DFT results

Task: estimate the r²SCAN (Freysoldt) result for three-coordinate oxygen vacancy neighboring titanium in HfO2 at a relative chemical potential Δμ(O) of −3 eV.
Answer: first-electron trap depth 1.84 eV, correlation energy U of the defect center 0.376 eV and E_bind 0.436 eV